Sr₂CuZn₄Ge₃ (P-4m2, #115) by DFT-r2SCAN -> color coordinate L* 76, CIELAB red-green coordinate a* -1, b* coordinate in CIELAB colour space 0.00, CIELAB chroma C* 1
Ce₂Ni₅Zn₂ (R-3m, #166) by DFT-r2SCAN -> color coordinate L* 82, CIELAB red-green coordinate a* 1, b* coordinate in CIELAB colour space 3, CIELAB chroma C* 3
Mg₃RhAg₂ (P-3m1, #164) by DFT-r2SCAN -> color coordinate L* 82, CIELAB red-green coordinate a* 6, b* coordinate in CIELAB colour space -1, CIELAB chroma C* 6
MgHf₃Ru₂ (P4/mmm, #123) by DFT-r2SCAN -> color coordinate L* 80, CIELAB red-green coordinate a* 0.00, b* coordinate in CIELAB colour space 8, CIELAB chroma C* 8
ZrNbW (Imma, #74) by DFT-r2SCAN -> color coordinate L* 83, CIELAB red-green coordinate a* -2, b* coordinate in CIELAB colour space 0.00, CIELAB chroma C* 2
Mg₃Ag₆Ga₂ (C2/m, #12) by DFT-r2SCAN -> color coordinate L* 88, CIELAB red-green coordinate a* 0.00, b* coordinate in CIELAB colour space -1, CIELAB chroma C* 1
Li2PdPb2 (Fddd) by DFT-r2SCAN -> color coordinate L* 73, CIELAB red-green coordinate a* 8, b* coordinate in CIELAB colour space 0.00, CIELAB chroma C* 8
NbPtSi (Pnma) by DFT-r2SCAN -> color coordinate L* 77, CIELAB red-green coordinate a* -2, b* coordinate in CIELAB colour space 4, CIELAB chroma C* 4
Sc₂HfZnN (P4/mmm, #123) by DFT-r2SCAN -> color coordinate L* 76, CIELAB red-green coordinate a* -6, b* coordinate in CIELAB colour space -4, CIELAB chroma C* 7
Au4BiSb3 (Pm-3m) by DFT-r2SCAN -> color coordinate L* 91, CIELAB red-green coordinate a* 0.00, b* coordinate in CIELAB colour space -4, CIELAB chroma C* 4
La₂Ni₃RuGa₄ (P-4m2, #115) by DFT-r2SCAN -> color coordinate L* 81, CIELAB red-green coordinate a* -3, b* coordinate in CIELAB colour space 11, CIELAB chroma C* 11
Sc₈PTe₃S₃ (R-3m, #166) by DFT-r2SCAN -> color coordinate L* 68, CIELAB red-green coordinate a* 3, b* coordinate in CIELAB colour space 9, CIELAB chroma C* 10